Zr8N3O2 [C2/m, no. 12], zirconium-site tin (next to 2 N and 2 O), 1 in 16 by WC (remark: doubtful: it includes the strain energy of another functional's geometry) => substitution energy 2.43 eV
SrRh2B2N [I4/mmm, no. 139], strontium-site calcium, 1 in 5 by LDA (remark: doubtful: it includes the strain energy of another functional's geometry) => substitution energy -0.19 eV